Calculated properties

Q: What does PET-OMat-S (machine-learned potential) give for a neutral W vacancy (next to 4 Co and 4 W) in TaCoW2 [F-43m] (32-atom cell, from the pure elements) (remark: not the ground state)?
A: The energy of formation is 2.39 eV.

Q: What does rev-vdW-DF2 give for IClF6 [Cm]?
A: The volume per atom is 16.0 Å³/atom.

Q: What does SevenNet-l3i5 (machine-learned potential) give for Cl(O) (site 1 of 2) in HfZrSi2O8 [I-4] (1 out of 16)?
A: The energy of substitution is 4.40 eV.

Q: What does PBEsol give for TiAl2N3 [Pmmn]?
A: The calculated E_g is 0.00 eV.

Q: What does HSE06 give for neutral V(O) (site 4 of 4) in GeHf3O8 [C2] (24 atoms/cell)?
A: The calculated width of the largest electronic gap close to E_F is 4.865 eV and the calculated E_LUMO − E_HOMO is 4.865 eV.

Q: What does PBEsol give for a free-standing 2D crystal of Pd5AlI2?
A: The E_vac − E_F is 4.34 eV.

Task: estimate the MACE-MPA-0 (machine-learned potential) result for the (110) CoNi2Si6 surface [Immm] (9.3 Å thick layer).
Answer: surface energy per unit area 1.26 J m-2

Task: estimate the PBE+D3 result for the (110) CuSn4 surface [Ccce] (8.3 Å thick layer) (remark: doubtful).
Answer: near-Fermi-level density of states (DOS, window half-width ≈ 0.2 eV) 0.400 states/eV per atom